DFT results

| Compound | Case | Functional | Remark | Result |
|---|---|---|---|---|
| t-ZrO2 (110) slab in vacuum (P42/nmc, 6 cation layers) | indexed in a 3.6 × 3.6 × 5.2 Å basis, double-sided H2O adsorption, 2 per side per 26 Å² cell | HSE06 on r2SCAN+rVV10 geometries | the same calculation in r2SCAN+rVV10 missed its lab check; the bare film is only metastable | [E(slab + n H2O) − E(bare slab) − n E(H2O)]/n -1.570 eV |
| rutile titanium dioxide | Ti-site Tc (TcTi), -1 charge state, total spin 1, close to D2h | r2SCAN on HSE06 geometries | - | total spin-up minus spin-down population of the O atoms 0.35 electrons; total spin-up minus spin-down population of the Tc atoms 1.66 electrons; total spin-up minus spin-down population of the Ti atoms -0.01 electrons |